First-principles data

formula  system  theory  remark  E$_{TS}$ − E(gas-phase reactant) [eV]
elementary step (CH$_{3}$)$_{3}$CNH$_{2}$* ⟶ CH$_{3}$C(CH$_{2}$)(CH$_{3}$)NH$_{2}$* + H* on a Ru(0001) surface precovered with 4-isopropyltoluene at 0.6 nm⁻²  1.59 nm² cell, cymene: p-cymene  optB88-vdW//rev-vdW-DF2  the same calculation in rev-vdW-DF2 missed its lab check on clean surfaces' barriers; any barrier to entering the layer is left out  -0.59
(CH3)2NNH2* → CH3N(CH2)NH2* + H* on Mo(110) precovered with 2.9 (CH3)3CN/nm²  periodic surface cell of 1.75 square nanometres  optB88-vdW//rev-vdW-DF2  the same calculation in rev-vdW-DF2 missed its lab check on clean surfaces' barriers; any barrier to entering the layer is left out  -0.08